Simulation summary

Crystal  Space group  System  Theory  Conduction band minimum below the vacuum level [eV]
tetradymite-type Bi₂TeSe₂  -  (011̄11) surface, Se termination above Bi and Te, from the bulk band edges  HSE06  4.3
CuGa₃As₂Se₂  P4̄m2  (114) surface, CuGa₃As₂Se₂ termination above CuGa₃As₂Se₂, from the bulk band edges  r²SCAN  4.5
MgBeSi2P4  I-4  (101) surface, ending in P over Be, from the bulk band edges  r²SCAN  4.5
CaTiN2  Pmmn  (100) surface, ending in CaTiN2 over CaTiN2, from the bulk band edges  r²SCAN  2.6
wurtzite magnesium selenide  P6₃mc  (213̄0) surface, MgSe termination above MgSe, from the bulk band edges  HSE06  3.2
marcasite lithium superoxide  Pnnm  (001) surface, a half layer of LiO₂ termination above LiO₂, from the bulk band edges  r²SCAN  4.3
BeSiAsP  Cc  (001) surface, a half layer of BeSi termination above AsP, from the bulk band edges  HSE06  3.5
BaAg₆F₁₂  R3̄m  (011̄2) surface, 2 F (out of AgF₂) termination above Ag (out of AgF₂) and 2 F, from the bulk band edges  HSE06  6.7